Simulation summary

compound & theory & remark & electronic dielectric constant & static dielectric constant \\
\hline
melt-quenched amorphous Se52Sb33Sn15 & r2SCAN+rVV10 & a learned potential made the glass & 14.3 & 44.7 \\
amorphous Si55Al45 oxide & r2SCAN+rVV10 & a learned potential made the glass & 2.40 & 5.44 \\
melt-quenched amorphous Al2O3-doped GeO2 (8.7 mol% Al2O3) & r2SCAN+rVV10 & a learned potential made the glass & 2.66 & 6.57 \\
amorphous La43Al22Hf18Zr17 oxynitride with 46% N & r2SCAN+rVV10 & a learned potential made the glass & 5.22 & 22.5 \\
melt-quenched amorphous SiO2-ZnO-SrO (33 mol% ZnO and 9 mol% SrO, balance SiO2) & r2SCAN+rVV10 & a learned potential made the glass & 2.60 & 6.81 \\
melt-quenched amorphous (Si3N4)0.625(AlN)0.375 & r2SCAN+rVV10 & a learned potential made the glass & 4.19 & 9.13 \\
melt-quenched amorphous ZrO2-TiO2 (34 mol% TiO2, balance ZrO2) & r2SCAN+rVV10 & a learned potential made the glass & 4.95 & 27.9 \\
melt-quenched amorphous Sb36Te28Ge19S17 & r2SCAN+rVV10 & a learned potential made the glass & 17.7 & 36.2 \\
melt-quenched amorphous La2O3-Al2O3 (44 mol% Al2O3, balance La2O3) & r2SCAN+rVV10 & a learned potential made the glass & 3.66 & 19.0 \\
melt-quenched amorphous TiO2-Ta2O5-Y2O3-ZrO2 (23.4 mol% ZrO2, 16.9 mol% Ta2O5 and 13 mol% Y2O3, balance TiO2) & r2SCAN+rVV10 & a learned potential made the glass & 4.79 & 26.5 \\
amorphous Ge30Te36Se34 & r2SCAN+rVV10 & a learned potential made the glass & 10.4 & 17.5 \\
melt-quenched amorphous Si0.68B0.17La0.15O0.57N0.85 & r2SCAN+rVV10 & a learned potential made the glass & 3.64 & 9.67 \\